- Cu8GaAl2 in C2/m: DFT-r2SCAN absolute value of the nuclear quadrupole coupling constant of aluminum 1.08 MHz, highest nuclear quadrupole resonance frequency of aluminum 0.305 MHz